Simulation summary

Calculations on SrAl2S4 (I422) with MS1 yield a formation energy per atom of -1.6 eV atom⁻¹.

Calculations on a (100) slab of SrScSn intermetallic (about 7 Å thick (on the ordered crystal's own axes), with Zr for the outermost Sc) with rev-vdW-DF2 yield an average DOS within approximately ±0.2 eV of the Fermi level of 1.410 states/eV per atom.

Calculations on Y2Au2SiGe (Cm) with PET-OMAD-S (machine-learned potential) yield an atomic volume of 20 Å3/atom.

Calculations on a neutral palladium vacancy (site 3 of 5) in WPd12Sn3 intermetallic (P4/mmm) (32-atom cell, from the pure elements) with PBEsol yield an E_f of 1.4 eV.